Simulation summary

formula, space group, system, method, remark, result
monoclinic hafnium oxide, -, "interstitial W atom (Wᵢ), μ_tot(q = -1) = 1 μB, μ_tot(q = -2) = 0 μB", DD-r2SCAN, -, E(1-/2-) - E_VBM 5.67 eV; E_CBM - E(1-/2-) 0.91 eV
zircon (ZrSiO₄), -, Re substitutional on Zr (Re(Zr)), r2SCAN with HSE06 band edges, "spin-orbit coupling matters here, and is left out; less sure for a partly filled d or f shell; the host's gap may be too narrow", E(0/1-) - E_VBM 4.90 eV; E_CBM - E(0/1-) 1.54 eV; E(1-/2-) - E_VBM 5.65 eV; E_CBM - E(1-/2-) 0.80 eV
beta-silicon carbide, -, "Cu substitutional on Si (Cu(Si)), μ_tot(q = +1) = 2 μB, μ_tot(q = 0) = 3 μB", DD-r2SCAN, the spin is unsure, E(1+/0) - E_VBM 0.28 eV; E_CBM - E(1+/0) 2.33 eV
zircon-type hafnium silicate, -, "Ti–H defect pair (Ti(Hf)–Hᵢ), lowest-energy configuration for each charge state", DD-r2SCAN, not checked against measurements, "E(1+/0) - E_VBM 3.85 eV; dε(+1/0)/dP, referenced to the VBM 29 meV/GPa; pressure coefficient of E_C − ε(+1/0) -5 meV/GPa"
cubic scandium oxide, -, Si substitutional on O (Si(O)), r2SCAN with HSE06 band edges, an unsure finite-size correction; the host's gap may be too narrow, E(6+/4+) - E_VBM 2.50 eV; E_CBM - E(6+/4+) 3.19 eV
InAlP2, P-4m2, C on In's site, r2SCAN with HSE06 band edges, this method missed its lab check, E(1+/0) - E_VBM 1.27 eV; E_CBM - E(1+/0) 1.00 eV; E(0/1-) - E_VBM 1.56 eV; E_CBM - E(0/1-) 0.71 eV
excess Tl atom in non-crystalline Al₂O₃, -, "energetically preferred site of each cell, arithmetic mean over cells", PBEsol on r2SCAN geometries, not checked against measurements; a learned potential made the glass; charge or spin leaves the guest in some cells, E(1+/0) - E_VBM 3.58 eV
GaAl3P4, P-43m, "Au on Al's site, an ordered alloy", r2SCAN with HSE06 band edges, "spin-orbit coupling matters here, and is left out; less sure for a partly filled d or f shell", E(1+/0) - E_VBM 0.35 eV; E_CBM - E(1+/0) 1.95 eV; E(0/1-) - E_VBM 1.04 eV; E_CBM - E(0/1-) 1.27 eV; E(1-/2-) - E_VBM 1.50 eV; E_CBM - E(1-/2-) 0.81 eV
monoclinic gallium oxide, -, "Rh substitutional on Ga (Rh(Ga)), gallium site having 6 oxygen neighbours, mean distance 2.00 Å, excess of spin-up over spin-down worth 2 μB at charge +2 and 1 μB at charge +1", HISS, this method missed its lab check, E(2+/1+) - E_VBM 0.50 eV; E_CBM - E(2+/1+) 4.89 eV
silicon, -, "Bi–Bi defect pair (Bi(Si)–Bi(Si)), μ_tot(q = +1) = 1 μB, μ_tot(q = 0) = 0 μB", DFT (r2SCAN), one charge is never the lowest (negative U); it has rearranged away from the named sites; the pair isn't bound at some charges; this method missed its lab check, E(1+/0) - E_VBM 0.63 eV; E_CBM - E(1+/0) 0.14 eV
diamond (carbon), -, "Be–Be defect pair (Be(C)–Be(C)), lowest-energy configuration for each charge state", DFT (r2SCAN), -, "E(0/1-) - E_VBM 0.81 eV; dε(0/-1)/dP, referenced to the VBM 5 meV/GPa; pressure coefficient of E_C − ε(0/-1) 0 meV/GPa"
corundum (alumina), -, "Zn–Zr defect pair (Zn(Al)–Zr(Al)), lowest-energy configuration for each charge state", DD-r2SCAN, its two charges lie on unlike sites or axes; not checked against measurements, "E(1+/0) - E_VBM 1.56 eV; dε(+1/0)/dP, referenced to the VBM -2 meV/GPa; pressure coefficient of E_C − ε(+1/0) 53 meV/GPa"
monoclinic zirconia, P2₁/c, "F–Ge defect pair (F(O)–Ge(Zr)), lowest-energy configuration for each charge state", DFT (r2SCAN), not checked against measurements, "E(1+/1-) - E_VBM 2.78 eV; dε(+1/-1)/dP, referenced to the VBM 32 meV/GPa; pressure coefficient of E_C − ε(+1/-1) -31 meV/GPa"
wurtzite BeO, P63mc, Ca on Be's site, r2SCAN with HSE06 band edges, the carriers may be the host's own; the host's gap may be too narrow; the carriers probably lie mostly on the host's atoms, E(0/2-) - E_VBM 9.05 eV; E_CBM - E(0/2-) 0.52 eV
Fe on Te's site in free-standing monolayer 2H-MoTe2, -, -, r2SCAN+rVV10, such values missed their lab check, E(1+/0) - E_VBM 0.27 eV; E_CBM - E(1+/0) 0.90 eV; (+1/0) charge transition level relative to the vacuum level -4.80 eV; E(0/1-) - E_VBM 0.94 eV; E_CBM - E(0/1-) 0.24 eV; (0/-1) charge transition level relative to the vacuum level -4.14 eV
rhombohedral perovskite lanthanum aluminate, -, interstitial Fe atom (Feᵢ), hybrid DFT (HSE06), a lower state may be missing; less sure for a partly filled d or f shell; r2SCAN misplaces the host's 4f levels; the host's gap may be too narrow; this method missed its lab check, E(3+/2+) - E_VBM 1.65 eV; E_CBM - E(3+/2+) 3.83 eV; E(2+/1+) - E_VBM 2.99 eV; E_CBM - E(2+/1+) 2.48 eV; E(1+/0) - E_VBM 3.85 eV; E_CBM - E(1+/0) 1.63 eV
excess Ni atom in non-crystalline La₂Hf₂O₇, -, "energetically preferred site of each cell, arithmetic mean over cells", HSE06 on r2SCAN geometries, not checked against measurements; a learned potential made the glass; charge or spin leaves the guest in some cells, E(0/1-) - E_VBM 4.34 eV
an adatom of Ti on free-standing monolayer MoS2 (2H) under 2% biaxial compression, -, -, r2SCAN+rVV10, such values missed their lab check, E(2+/1+) - E_VBM 0.06 eV; E_CBM - E(2+/1+) 1.96 eV; (+2/+1) charge transition level relative to the vacuum level -6.04 eV
oxygen interstitial in low-density a-InGaZnO₄ with a density of 4.75 g cm⁻³, -, "at a site where it rests at charge 0 as a peroxide ion, with O bonded to Ga at 1.90 Å, In at 2.28 Å, and O bonded to Zn at 2.15 Å, In at 2.25 Å, In at 2.26 Å", DFT (r2SCAN), "a learned potential made the glass; not checked against measurements, and a related check on crystals missed; one site in one model; includes a lasting rearrangement of the glass", E(0/2-) - E_VBM 0.29 eV
gallium nitride, -, "B–Be defect pair (B(Ga)–Be(Ga)), μ_tot(q = 0) = 1 μB, μ_tot(q = -1) = 0 μB", hybrid DFT (HSE06), the pair isn't bound at some charges, E(0/1-) - E_VBM 0.95 eV; E_CBM - E(0/1-) 2.27 eV
HZO, P-1, "Ca substitutional on Zr (Ca(Zr)), ordered alloy", hybrid DFT (HSE06), a charge may not be stable; the host's gap may be too narrow, E(2+/1+) - E_VBM 0.09 eV; E_CBM - E(2+/1+) 5.35 eV
Se-substitutional Sb in freestanding ML 1T-ZrSe₂, -, -, r2SCAN+rVV10 + SOC, such values missed their lab check, E(2+/1+) - E_VBM -0.07 eV; E_CBM - E(2+/1+) 0.76 eV; (+2/+1) charge transition level relative to the vacuum level -5.91 eV; E(1+/0) - E_VBM 0.15 eV; E_CBM - E(1+/0) 0.54 eV; (+1/0) charge transition level relative to the vacuum level -5.69 eV
Se-substitutional Si in freestanding ML 1T-HfSe₂, -, -, hybrid DFT (HSE06), depends on the cell's size; such values missed their lab check, E(0/1-) - E_VBM 1.04 eV; E_CBM - E(0/1-) 0.32 eV; (0/-1) charge transition level relative to the vacuum level -5.09 eV
Mg₃CdTe₄, P-43m, "Pb substitutional on Cd (Pb(Cd)), ordered alloy", DD-RSH-CAM, "spin-orbit coupling matters here, and is left out", E(2+/1+) - E_VBM 0.57 eV; E_CBM - E(2+/1+) 2.78 eV; E(1+/0) - E_VBM 1.11 eV; E_CBM - E(1+/0) 2.25 eV